Simulation summary

* InTeI (Pmn21): r²SCAN+rVV10 calculated E_gap 1.85 eV
* Ir7As5Te3Se8 (R3): r²SCAN+rVV10 volume per atom 19.3 A^3/atom
* Zr6Al2O (zirconium aluminum oxide) (Fm-3m): r2SCAN theoretical density 5.92 g/cm^3, atomisation energy per atom 5.78 eV per atom, D(E_F) 0.16 per eV per atom
* AgHg2AlTe4 (silver mercury aluminum telluride) (I-42m): r2SCAN heat of formation -0.32 eV per atom
* Be4PTe2I (I-42m): r²SCAN+rVV10 theoretical density 4.43 g/cm^3, signed distance to the hull of all other phases (positive above) 61 meV atom⁻¹, atomisation energy per atom 3.59 eV per atom
* Ge3Nb3O14 (P-1): HSE06 calculated E_gap 2.21 eV
* CoNiBeSi (cobalt nickel beryllium silicide) (F-43m), temperature: 1600: PET-OMat, by classical dynamics mean CLTE, 300 K to 1600 K (MD, universal potential) 15.2 ppm/K
* MoTi7Lu15LiO40 (P1): r2SCAN theoretical density 6.92 g/cm^3, signed distance to the hull of all other phases (positive above) 93 meV atom⁻¹, atomisation energy per atom 6.91 eV per atom